DFT results

amorphous In-Ga-Zn oxide (In:Ga:Zn = 1:1:4), H on metal at an O vacancy holding two H (charge 0) by HSE06 on r²SCAN geometries (remark: such values missed their lab check, which had only other elements; a learned potential made the glass; some sites include a lasting rearrangement of the glass) => ²H quadrupole coupling e²qQ/h (C_Q), average magnitude over 8 sites 0.062 MHz, lowest absolute value of C_Q(²H) across 8 sites 0.046 MHz, ²H nuclear quadrupole coupling constant C_Q (absolute value, maximum over 8 sites) 0.092 MHz, variability (1 SD) in the magnitude of the ²H QCC (C_Q) across 8 sites 0.015 MHz
amorphous InZnO_x (In/Zn = 1/1), H on metal at an O vacancy holding one H (charge -1; with two electrons trapped on metals) by HSE06 on r²SCAN geometries (remark: such values missed their lab check, which had only other elements; a learned potential made the glass; most sites may ionize in a larger cell; some sites aren't minima in HSE06; most sites are probably less stable than at charge +1) => ²H quadrupole coupling e²qQ/h (C_Q), average magnitude over 5 sites 0.057 MHz, lowest absolute value of C_Q(²H) across 5 sites 0.041 MHz, ²H nuclear quadrupole coupling constant C_Q (absolute value, maximum over 5 sites) 0.075 MHz, variability (1 SD) in the magnitude of the ²H QCC (C_Q) across 5 sites 0.015 MHz
In-Ga-Zn oxide (amorphous, 4:1:1 metal atomic ratio), H on metal at an O vacancy holding two H (charge 0) by LAK on r²SCAN geometries (remark: such values missed their lab check, which had only other elements; a learned potential made the glass; some sites include a lasting rearrangement of the glass) => ²H quadrupole coupling e²qQ/h (C_Q), average magnitude over 8 sites 0.048 MHz, lowest absolute value of C_Q(²H) across 8 sites 0.017 MHz, ²H nuclear quadrupole coupling constant C_Q (absolute value, maximum over 8 sites) 0.081 MHz, variability (1 SD) in the magnitude of the ²H QCC (C_Q) across 8 sites 0.022 MHz
amorphous GaZnO_x (Ga/Zn = 1/1), hydroxyl's H at interstitial H (charge +1) by LAK on r²SCAN geometries (remark: such values missed their lab check, which had only other elements; a learned potential made the glass; some sites include a lasting rearrangement of the glass) => ²H quadrupole coupling e²qQ/h (C_Q), average magnitude over 7 sites 0.211 MHz, lowest absolute value of C_Q(²H) across 7 sites 0.116 MHz, ²H nuclear quadrupole coupling constant C_Q (absolute value, maximum over 7 sites) 0.287 MHz, variability (1 SD) in the magnitude of the ²H QCC (C_Q) across 7 sites 0.069 MHz
amorphous InGaO_x (In/Ga = 3/1), H on metal at interstitial H (charge -1) by HSE06 on r²SCAN geometries (remark: such values missed their lab check, which had only other elements; a learned potential made the glass; some sites aren't minima in HSE06; some sites include a lasting rearrangement of the glass; most sites probably have a lower form) => ²H quadrupole coupling e²qQ/h (C_Q), average magnitude over 16 sites 0.066 MHz, lowest absolute value of C_Q(²H) across 16 sites 0.034 MHz, ²H nuclear quadrupole coupling constant C_Q (absolute value, maximum over 16 sites) 0.114 MHz, variability (1 SD) in the magnitude of the ²H QCC (C_Q) across 16 sites 0.020 MHz
non-crystalline Ga<sub>2</sub>O<sub>3</sub>, H on metal at an O vacancy holding one H (charge -1; with two electrons trapped on metals) by HSE06 on r²SCAN geometries (remark: such values missed their lab check, which had only other elements; a learned potential made the glass; some sites include a lasting rearrangement of the glass; most sites are probably less stable than at charge +1) => ²H quadrupole coupling e²qQ/h (C_Q), average magnitude over 12 sites 0.079 MHz, lowest absolute value of C_Q(²H) across 12 sites 0.060 MHz, ²H nuclear quadrupole coupling constant C_Q (absolute value, maximum over 12 sites) 0.103 MHz, variability (1 SD) in the magnitude of the ²H QCC (C_Q) across 12 sites 0.013 MHz, size of the quadrupole coupling C_Q of ²H (mean over the 4 sites where it's bonded to 1 Ga) 0.081 MHz, size of the quadrupole coupling C_Q of ²H (mean over the 8 sites where it's bonded to 2 Ga) 0.078 MHz
a-InGaZnO<sub>4</sub> (low density, 4.75 g/cc), hydroxyl's H at interstitial H (charge -1; with two electrons trapped on metals) by LAK on r²SCAN geometries (remark: such values missed their lab check, which had only other elements; a learned potential made the glass; some sites may ionize in a larger cell; some sites include a lasting rearrangement of the glass; most sites are probably less stable than at charge +1) => ²H quadrupole coupling e²qQ/h (C_Q), average magnitude over 32 sites 0.255 MHz, lowest absolute value of C_Q(²H) across 32 sites 0.158 MHz, ²H nuclear quadrupole coupling constant C_Q (absolute value, maximum over 32 sites) 0.320 MHz, variability (1 SD) in the magnitude of the ²H QCC (C_Q) across 32 sites 0.049 MHz, mean magnitude of the ²H quadrupolar coupling constant C_Q over the 4 sites whose O is bonded to 2 In and 1 Zn 0.291 MHz, mean magnitude of the ²H quadrupolar coupling constant C_Q over the 6 sites whose O is bonded to 1 In and 1 Ga 0.219 MHz
amorphous InZnO_x (In/Zn = 1/5), hydroxyl's H at interstitial H (charge +1) by r2SCAN (remark: such values missed their lab check, which had only other elements; a learned potential made the glass; most sites include a lasting rearrangement of the glass) => ²H quadrupole coupling e²qQ/h (C_Q), average magnitude over 8 sites 0.259 MHz, lowest absolute value of C_Q(²H) across 8 sites 0.143 MHz, ²H nuclear quadrupole coupling constant C_Q (absolute value, maximum over 8 sites) 0.301 MHz, variability (1 SD) in the magnitude of the ²H QCC (C_Q) across 8 sites 0.054 MHz
In-Ga-Zn oxide (amorphous, 2:3:1 metal atomic ratio), hydroxyl's H at interstitial H (charge +1) by HSE06 on r²SCAN geometries (remark: such values missed their lab check, which had only other elements; a learned potential made the glass; some sites include a lasting rearrangement of the glass) => ²H quadrupole coupling e²qQ/h (C_Q), average magnitude over 8 sites 0.250 MHz, lowest absolute value of C_Q(²H) across 8 sites 0.193 MHz, ²H nuclear quadrupole coupling constant C_Q (absolute value, maximum over 8 sites) 0.280 MHz, variability (1 SD) in the magnitude of the ²H QCC (C_Q) across 8 sites 0.029 MHz
In-Ga-Zn oxide (amorphous, 1:4:1 metal atomic ratio), H on metal at an O vacancy holding one H (charge -1; with two electrons trapped on metals) by r2SCAN (remark: such values missed their lab check, which had only other elements; a learned potential made the glass; some sites may ionize in a larger cell; some sites include a lasting rearrangement of the glass; most sites are probably less stable than at charge +1) => ²H quadrupole coupling e²qQ/h (C_Q), average magnitude over 6 sites 0.074 MHz, lowest absolute value of C_Q(²H) across 6 sites 0.059 MHz, ²H nuclear quadrupole coupling constant C_Q (absolute value, maximum over 6 sites) 0.086 MHz, variability (1 SD) in the magnitude of the ²H QCC (C_Q) across 6 sites 0.009 MHz
In-Ga-Zn oxide (amorphous, 5:1:3 metal atomic ratio), hydroxyl's H at interstitial H (charge -1; with two electrons trapped on metals) by r2SCAN (remark: such values missed their lab check, which had only other elements; a learned potential made the glass; most sites may ionize in a larger cell; some sites aren't minima in HSE06; most sites include a lasting rearrangement of the glass; most sites are probably less stable than at charge +1) => ²H quadrupole coupling e²qQ/h (C_Q), average magnitude over 16 sites 0.202 MHz, lowest absolute value of C_Q(²H) across 16 sites 0.066 MHz, ²H nuclear quadrupole coupling constant C_Q (absolute value, maximum over 16 sites) 0.275 MHz, variability (1 SD) in the magnitude of the ²H QCC (C_Q) across 16 sites 0.054 MHz, mean magnitude of the ²H quadrupolar coupling constant C_Q over the 6 sites whose O is bonded to 2 In and 1 Zn 0.210 MHz, size of the quadrupole coupling C_Q of ²H (mean over the 3 sites where its O is bonded to 3 In) 0.226 MHz
amorphous In-Zn oxide (In:Zn = 2:1), H on metal at interstitial H (charge -1) by LAK on r²SCAN geometries (remark: such values missed their lab check, which had only other elements; a learned potential made the glass; some sites aren't minima in HSE06; most sites probably have a lower form) => ²H quadrupole coupling e²qQ/h (C_Q), average magnitude over 8 sites 0.056 MHz, lowest absolute value of C_Q(²H) across 8 sites 0.035 MHz, ²H nuclear quadrupole coupling constant C_Q (absolute value, maximum over 8 sites) 0.087 MHz, variability (1 SD) in the magnitude of the ²H QCC (C_Q) across 8 sites 0.018 MHz, size of the quadrupole coupling C_Q of ²H (mean over the 4 sites where it's bonded to 2 In) 0.051 MHz, size of the quadrupole coupling C_Q of ²H (mean over the 3 sites where it's bonded to 1 In and 1 Zn) 0.063 MHz